We ran GGA-PBEsol on a (10-10)-oriented GdLa2O3 surface (P-3m1, no. 164) (12.2 Å film) and found that its DOS within ~0.2 eV of EF is 0.527 states/eV per atom and its electron spin polarization in an energy window around EF is -18.91 %.